Computed values

compound, space group, functional, result
monoclinic Sr₄BiAsI₂, P2/m, r2SCAN+rVV10, volume 38 Å³ per atom
monoclinic Ti₂NiPdSn₂, Pm, r2SCAN shifted to the HSE06 gap, refractive index at long wavelengths 4.67; electronic permittivity 21.8; refractive index at 589 nm 4.81; birefringence at long wavelengths 0.063; birefringence at 589 nm 0.222; onset of direct absorption at 1 per μm 1.16 eV
Mg5HfIn6, Immm, r2SCAN, width of hyperbolic range 0.00 eV; mean interband ε2 from 800 to 2500 nm 59
rhombohedral Cu₃PuSe₃, R-3, r2SCAN, formation energy -0.8 eV per atom